Simulation summary

At the DFT (r2SCAN) level, ordered Mg0.25Cd0.25Zn0.5O [I-42m, #121] shows a bulk modulus B_0 of 131 GPa.
At the DFT (r2SCAN) level, K2Ga2Sn [I4/mmm, #139] shows a smallest gallium–gallium separation d_min of 2.47 Å, a d_NN(Ga–Sn) of 2.92 Å, a smallest potassium–potassium separation d_min of 3.42 Å and a d_NN(K–Sn) of 3.63 Å.